formula	space group	system	theory	remark	magnetization M [μB/atom]
ClSeV	C2/m	-	rVV10+SOC	-	0.13
ordered KVBr2.5Cl0.5	Amm2	-	HSE06	not the ground state	0.60
MoS3TaTe	P3m1	+2% equibiaxial strain in (0001)	LDA	-	0.00
ordered MnS0.25Te0.75	R3m	lattice parameters set to Zn4STe3 values	GAM	-	2.48